Si solute atom in the [001]-tilt Σ5 (310) symmetric grain boundary of bcc W, one W atom replaced by solute per 0.79 nm² of GB, 2.1 Å from the boundary plane by r2SCAN (remark: this method missed its lab check) → segregation energy relative to a substitutional site in bulk W (negative = favorable segregation) -0.32 eV
F at the coincidence boundary between W (001) and TiN (001), lowest-energy interstitial position, area per solute 0.80 nm², commensurate at 8:9 surface cells, twist angle of 45°, in-plane strains of -0.2% and -0.2% in TiN by r2SCAN (remark: not checked against measurements; an idealized interface, with no sites tried inside the TiN) → segregation energy relative to a substitutional site in bulk W (negative = favorable segregation) -5.17 eV